Formula; System; Functional; Remark; Ionisation energy [eV]
GaTe; isolated sheet, with the lattice vectors of GaSe; PBEsol; -; 4.30
WSSe; sheet; PBE; -; 5.34
GeBi2Te4; sheet; HSE06; doubtful; 5.39
Ge₂CO₂; isolated sheet, +1.5% equibiaxial in-plane strain; PBE+D3(BJ); -; 7.51
In5GaSe6; sheet, +1.2% biaxial strain in its plane; LDA; doubtful; 6.04
Bi₂Sb₂Te₃Se₃; isolated sheet, -1.6% equibiaxial in-plane strain; PBEsol; -; 5.22
ScSbSe3; sheet; PBEsol; -; 5.53
HfZrO₄; isolated sheet; PBEsol; -; 7.90
As₂Se₃; isolated sheet, uniaxial Δa/a_0 = +1.2%, with a the shortest lattice vector; HSE06+D3(BJ); -; 5.46
SnO; isolated sheet, ε_xx = +1%, other strain components zero, x ∥ shortest lattice vector; WC; -; 5.30
ScInNb2S4Se4; sheet, +1% biaxial strain in its plane; r²SCAN; doubtful; 5.73
HfSSe; isolated sheet; HSE06@PBE; -; 6.12
SnSSe; sheet; BLYP+SOC; doubtful; 5.59
GeC; sheet, +1.6% uniaxial strain along a shortest lattice vector, other dimensions held; PBE+D3; -; 4.47
NiCl₂; isolated sheet; HSEsol; -; 7.97
Ti2S3Se; sheet, +2% uniaxial strain along a shortest lattice vector, other dimensions held; revPBE; -; 6.25
Hf₂S₃Se; isolated sheet, uniaxial strain ε_yy = +0.75%, y in-plane and ⊥ shortest lattice vector; HSE06@PBE; -; 6.53
Hf3TiSSe7; sheet, +4% biaxial strain in its plane; LDA; -; 5.95
Bi₃Sb₃Se₂STe₆; isolated sheet; HSE06; doubtful; 6.25
PtS₂; isolated sheet; r²SCAN; -; 6.64
VSeTe; isolated sheet; PBE; doubtful; 5.35
Bi₂OTe₂; isolated sheet; PBE; -; 5.04
ScSbSe2Te; sheet; PBE; doubtful; 6.04
AuAlSe2; sheet; LDA; doubtful; 5.37